Computed values

Within PBEsol, Al8NAs4Sb3 [P3m1, No. 156] is found to have a D(E) averaged from about 0.4 eV below to about 0.4 eV above EF of 0.086 states/eV per atom.

Within PBEsol, HfNb2V3N6 [P3m1, No. 156] (uniaxial strain ε = +2% along [11-20]) is found to have a D(E) averaged from about 0.4 eV below to about 0.4 eV above EF of 0.412 states/eV per atom.

Within LDA, Ti3WNi2Al6 [P2/m, No. 10] is found to have a D(E) averaged from about 0.4 eV below to about 0.4 eV above EF of 0.599 states/eV per atom.

Pb3Zn3S2Se4 [P4mm] was studied in WC (remark: doubtful), where its D(E) averaged from about 0.4 eV below to about 0.4 eV above EF equals 0.106 states/eV per atom.

Ti3VSi8 [C222] (-2% biaxial strain in the (001) plane) was studied in PBEsol, where its D(E) averaged from about 0.4 eV below to about 0.4 eV above EF equals 0.283 states/eV per atom, its elastic strain energy equals 14.20 meV/atom and its mean biaxial stress (tension positive) equals -8.808 GPa.

Within AM05, Co3Ni2Si10 [I4/mmm, No. 139] is found to have a D(E) averaged from about 0.4 eV below to about 0.4 eV above EF of 0.220 states/eV per atom.

Within LDA, Cu3Zn3OS5 [P3m1] (at 3 GPa) is found to have a D(E) averaged from about 0.4 eV below to about 0.4 eV above EF of 0.235 states/eV per atom.

Al3Ga3N4As2 [Amm2, No. 38] was studied in r²SCAN, where its D(E) averaged from about 0.4 eV below to about 0.4 eV above EF equals 0.212 states/eV per atom.

WVSe4 [P-3m1, No. 164] (keeping the WMoSe4 lattice) was studied in PBE+D3(BJ), where its D(E) averaged from about 0.4 eV below to about 0.4 eV above EF equals 0.278 states/eV per atom, its DOS spin polarization near EF equals -17.90 % and its highest spin magnetic moment among all atomic sites equals 0.860 Bohr magnetons.

Within revTPSS, Nb3MoRu5Co3 [Pmm2, No. 25] (uniaxial strain ε = +1% along [001]) is found to have a D(E) averaged from about 0.4 eV below to about 0.4 eV above EF of 1.027 states/eV per atom, an elastic strain energy of 0.880 meV/atom and a uniaxial stress (tension positive) of 2.183 GPa.

Experimentally, unstrained FeTe (P4/nmm) has an ordered moment of 2 μB (for Fe). Within LDA, FeTe [Cmme] (+1.2% biaxial strain in the (001) plane) is found to have a D(E) averaged from about 0.4 eV below to about 0.4 eV above EF of 0.839 states/eV per atom and a highest spin magnetic moment among all atomic sites of 1.851 Bohr magnetons.

Mo6Cr7 [R-3m, No. 166] was studied in LDA, where its D(E) averaged from about 0.4 eV below to about 0.4 eV above EF equals 1.168 states/eV per atom.

W2Ti2C3Si [P-3m1, No. 164] (sheared by +2.4% between the [11-20] and [1-100] axes) was studied in PBEsol, where its D(E) averaged from about 0.4 eV below to about 0.4 eV above EF equals 0.401 states/eV per atom, its elastic strain energy equals 2.710 meV/atom and its shear stress equals 3.167 GPa.

TiP [P-6m2, No. 187] was studied in PBEsol, where its D(E) averaged from about 0.4 eV below to about 0.4 eV above EF equals 0.777 states/eV per atom, its DOS spin polarization near EF equals 0.81 %, its highest spin magnetic moment among all atomic sites equals 0.397 Bohr magnetons and its ΔE (vs. P63/mmc phase) equals 73.34 meV/atom.

Within PBE, HfW3S4O4 [Cmmm, No. 65] is found to have a D(E) averaged from about 0.4 eV below to about 0.4 eV above EF of 0.403 states/eV per atom.

Mo4GaSe4S4 [Cm, No. 8] (-2.25% [001] uniaxial strain, lateral dimensions fixed) was studied in PBEsol (remark: doubtful), where its D(E) averaged from about 0.4 eV below to about 0.4 eV above EF equals 0.324 states/eV per atom and its DOS spin polarization near EF equals -13.99 %.